Calculated properties

We ran PBEsol ΔSCF on HSE06 geometries on an In atom (bonded to 2 O at 2.14 to 2.21 Å and 2 As at 2.57 to 2.61 Å; 3.1 Å from the defect's centre; 0.6 Å into the In0.5Ga0.5As from the interface) at an O vacancy (charge 0; at the interface) in a stack of Al2O3-covered, cation-terminated In0.5Ga0.5As(001) (remark: atoms' shifts narrowly missed their lab check; one small model of the interface; the alloy is an ordered stand-in; includes a wider rearrangement of the stack; its carriers may lie in a trap of the stack's own; atoms move off their sites) and found that its In 3d XPS chemical shift relative to the average binding energy inside defect-free In0.5Ga0.5As is 0.43 eV, its In 3d core-level shift in the initial-state approximation, relative to the average for atoms inside the In0.5Ga0.5As in the absence of the defect is 0.08 eV and its In 3d final-state shift vs. the average peak position in the interior of the pristine In0.5Ga0.5As is 0.35 eV.
When an O atom (neighbours Zn at 2.02 Å (which has 4 O), Zn at 2.03 Å (4 O), In at 2.20 Å (5 O), In at 2.24 Å (6 O)) in non-crystalline In-Zn oxide of metal composition In:Zn = 1:3 (pristine, quenched model 6, 1 eV broadening, energies calibrated against the measured ZnO peak) is calculated with LAK with a full core hole on r2SCAN geometries (remark: not checked against measurements; a learned potential made the glass), the cross section at the 1st of 4 maxima in the O K-edge NEXAFS spectrum is 0.97 Mb, the O K-edge XANES peak height (absolute cross section, 2nd of 4 peaks) is 0.78 Mb, the O K-edge absorption cross section at the 3rd of 4 peaks is 0.70 Mb and the cross section at the 4th of 4 maxima in the O K-edge XANES is 0.42 Mb.
When an O atom (bonded to 2 In and 2 Zn; 3.59 Å from the defect) (the higher in coupling of 2 such) at interstitial H (charge -1; as a hydroxyl; nearest metals Zn at 2.3 Å, Zn at 2.4 Å, Zn at 2.5 Å, In at 2.5 Å and Zn at 2.8 Å) in In-Ga-Zn oxide (amorphous, 5:1:6 metal atomic ratio) is calculated with r2SCAN (remark: such values missed their lab check; a learned potential made the glass; it may ionize in a larger cell; metals trap two of the electrons, and in HSE06 such forms are almost never as stable as charge +1), the nuclear quadrupole coupling constant C_Q of ¹⁷O is 2.65 MHz and the asymmetry parameter η of the electric field gradient tensor is 0.52.
We ran PBEsol on r2SCAN+rVV10 geometries on a slab model of the monoclinic Hf0.5Zr0.5O2 (001) surface (P21/c, free-standing, 6 cation layers) (Hf/Zr planar ordering, 2×1 surface supercell, bare, 1 Sr_Hf and 1 V_O per 53 Å² cell, dopants in the central layers) (remark: not checked against measurements) and found that its dopant solution energy (rocksalt SrO consumed, monoclinic HfO2 formed) is 1.044 eV per Sr.
When Cr on Al's site in wurtzite AlN (P63mc) (charge -1, 4 unpaired electrons, no free-carrier scattering, 1e20 defects/cm³, averaged over directions) is calculated with r2SCAN + T-matrix and Boltzmann transport (remark: this method missed its lab check on dopants that give free carriers; the defect's scattering is probably a little low; leaves out scattering by the defect's spin or reorientation), the relative decrease in lattice thermal conductivity κ_L at 300 K is 61 % and the additional thermal resistivity at 300 K is 4.5 m K/kW.
When an O atom (bonded to 4 Zn; 3.94 Å from the defect) at an O vacancy (charge +2; the missing O was bonded to 1 Ga and 3 Zn; nearest metals Zn at 2.2 Å, Ga at 2.3 Å, Zn at 2.5 Å, Zn at 2.6 Å and Ga at 3.1 Å) in amorphous In-Ga-Zn oxide (In:Ga:Zn = 1:3:6) is calculated with r2SCAN (remark: not checked against measurements; a learned potential made the glass; includes a lasting rearrangement of the glass; without the cell's charged background, about 0.2 eV higher per unit of positive charge; with the core hole its sign may differ), the initial-state contribution to the O 1s binding energy shift from the average over O atoms in the defect-free film is -0.20 eV and the defect-induced initial-state shift in the O 1s binding energy of the same atom is 0.25 eV.
We ran r2SCAN+rVV10 on the etch step *Sn + *OH + HCl(g) → *Sn-Cl + H2O(g) (HCl turning OH into H2O; once the site has reacted with 1 HCl) on bare rutile SnO2(110) (1.29 nm² cell) (remark: not checked against measurements; a better way to the gas may need less; sensitive to the slab's thickness) and found that its E_des of the gaseous product is 2.27 eV.
When Si_N in wurtzite indium nitride (P63mc) is calculated with r2SCAN, the μ_Si in the PAW sphere at defect charge state q = +4 is 0.05 μ_B.
We ran r2SCAN on a Ga atom (neighbours O at 1.81, 1.82, 1.88 and 1.90 Å; nearest metal Zn at 2.83 Å; 3.18 Å from the defect) at an O vacancy (charge +1; the missing O was bonded to 1 Ga and 3 Zn; nearest metals Ga at 1.7 Å, Zn at 2.0 Å, Zn at 2.6 Å, Zn at 2.8 Å and Ga at 3.2 Å) in non-crystalline Ga-Zn oxide of metal composition Ga:Zn = 1:5 (remark: not checked against measurements; a learned potential made the glass; this method's Ga and In couplings were 30 to 70% too small in two measured radicals; the isotropic part lacks core polarization; this form is never the stable one in HSE06) and found that its isotropic hyperfine parameter for ⁶⁹Ga is -24.3 MHz, its gallium-69 principal hyperfine value of least magnitude is -23.3 MHz, its principal value of A(⁶⁹Ga) with the second-largest magnitude is -24.5 MHz and its ⁶⁹Ga hyperfine coupling A_zz (largest-magnitude principal value) is -25.3 MHz.
When CH3OH on Cp-precovered Ir(211) (1.6 Cp/nm²) (A = 1.82 nm²) is calculated with rev-vdW-DF2 (remark: this method missed its lab check on clean surfaces), the E_ad (negative = bound) is -0.80 eV.
We ran r2SCAN ΔSCF on r2SCAN+rVV10 geometries on a C atom (in CH3; bonded to 3 H, and to Cu of the surface) of the adsorbed product of the step AlMe* → Al* + Me* (earlier: AlMe3 monomer dissociates at its bond to Me, then the fragment gives Me to the face) on bare Cu(111) slab (areal coverage of 1.14 per square nanometer) (remark: its lab check passed, but had no case like this; the product may have lower forms) and found that its BE(C 1s) relative to the Fermi edge with single-line experimental calibration is 282.53 eV.
When Hf_N in free-standing monolayer h-BN is calculated with r2SCAN+rVV10 + SOC (remark: the conduction band edge is a weakly bound state; such values missed their lab check), the trap depth E_c − E_t (2+/+) is 6.76 eV.